| Crystal | Case | Theory | Remark | ²⁷Al quadrupolar coupling constant [MHz] | ∫(ρ↑ − ρ↓) dV over the atom's Voronoi cell [electrons] |
|---|---|---|---|---|---|
| theta-aluminium oxide | Hf–Si defect pair (Hf_Al–Si_Al), charge +1, spin 1/2, on the Al site with 4 O at a mean 1.77 Å and the Al site with 6 O at a mean 1.93 Å, about Cs symmetry, nucleus: Al with 4 O at 1.76 to 1.79 Å, 2.99 Å from the atom with the most spin, mean of 2 alike | r2SCAN on HSE06 geometries | this charge is never the stable one | -4.56 | 0.087 |